First-principles data

| formula | symmetry | system | experiment | theory | result |
|---|---|---|---|---|---|
| α-V2O5(100) slab | Pmmn | 5.3 Å thick film | V2O5 (Pmmn): electron affinity = 6.46 eV | vdW-DF3-opt2 | electron affinity 6.0 eV |
| trigonal CaRu2O6 | P-31m | - | - | DFT-PBEsol | shear modulus (Hill average) 43.22 GPa; Young's modulus (Hill average) 113.9 GPa; elastic constant C11 229.4 GPa; elastic constant C12 134.8 GPa; elastic constant C13 64.32 GPa; elastic constant C33 93.60 GPa |
| tetragonal HfTiRh6 | P4/mmm | substitutional Na on the Hf site (NaHf), substitution level 1/4 | - | DFT-r2SCAN | density of states within about 0.4 eV of the Fermi level 0.863 states/eV per atom |
| RhCo3Ni2 | Pm | - | - | DFT-r2SCAN | volume 11 Å³/atom |